DFT results

Bi substituting for Hf in HfZrS2Se2 (P-3m1) (1 in 4) was studied in r²SCAN+D3(BJ), where its lattice constant a equals 3.746 Å, its lattice constant c equals 11.93 Å, its mean distance from the doped site to its 6 nearest neighbours equals 2.713 Å and its change in volume per atom equals 1.252 %.
The neutral niobium vacancy in tetragonal VNbO4 (I4_1md) (36-atom cell) was studied in r²SCAN, where its density of states within about 0.4 eV of the Fermi level equals 0.085 states/eV per atom, its spin polarisation near the Fermi level equals 98.78 %, its net spin moment of the cell equals 7 μB and its largest spin moment on one atom equals 1.457 μB.
Sulfur at the selenium position (6-fold site) in monoclinic As3SbSe2Te4 (Pm) (1 in 8) was studied in GGA-PBEsol, where its substitution energy equals 0.10 eV.
Gold at the zinc position in C15 HfZn2 (1 in 16) was studied in GGA-PBEsol (remark: doubtful: it includes the strain energy of another functional's geometry), where its substitution energy equals -0.29 eV.
Within r²SCAN, TaMoSe4 (C2/m) (remark: doubtful) is found to have a density of states within about 0.4 eV of the Fermi level of 0.455 states/eV per atom.
Within MACE-MPA-0 (machine-learned potential), tetragonal WMoB2 (I-4m2) (remark: without LO-TO splitting) is found to have a top optical phonon of 604 cm⁻¹.
The (100) face of orthorhombic Ag2S (Cmcm) (4.6 Å film) was studied in r²SCAN, where its ionization potential equals 5.68 eV.
Within GGA-PBE, the (11-20) surface of Cd5S4Se (R3m) (4.2 Å film) is found to have an ionization potential of 5.96 eV.
Within PBEsol+D3(BJ), InGaAl3As5 (Imm2) is found to have a mean electron mass of 0.08 electron masses.
Within r²SCAN+D3(BJ), orthorhombic MgCeLuGe2 (Cmmm) is found to have a density of states within about 0.4 eV of the Fermi level of 0.776 states/eV per atom, a spin polarisation near the Fermi level of 60.23 % and a largest spin moment on one atom of 0.768 μB.
cubic Ga4As3N (P-43m) was studied in GGA-PBEsol, where its lattice constant a equals 5.371 Å.
Within r²SCAN+rVV10, an ultrathin sheet of rhombohedral BiSbSe2Te (R3m) (2 layers) is found to have a cleavage energy of 0.31 J/m².
tetragonal BaSrHfTiO6 (I-4) was studied in SCAN (remark: doubtful: it includes the strain energy of another functional's geometry), where its energy of mixing from BaSrHf2O6 and BaSrTi2O6 in the I-42m structure equals 3.31 meV/atom.
The (001) face of cubic FeRu (Fd-3m) (7.3 Å film) was studied in optB88-vdW (remark: not the ground state), where its surface energy equals 2.88 J/m².
Within GGA-PBE, the (110) face of tetragonal ScInN2 (P4/mmm) (4.6 Å film) is found to have an electron affinity of 3.71 eV.
Silicon at the aluminum position (site 2 of 2) in monoclinic Zn3Al2SnO8 (Cm) (1 in 4) was studied in SevenNet-l3i5 (machine-learned potential), where its substitution energy equals 1.99 eV.